Calculated properties

Mg$_4$TeS$_3$O$_{16}$ (No. 215) / DFT-HSE06 (remark: doubtful: it includes the strain energy of another functional's geometry) / energy of mixing from MgSO4 and MgTeO4 in the F-43m structure: 12.94 meV/atom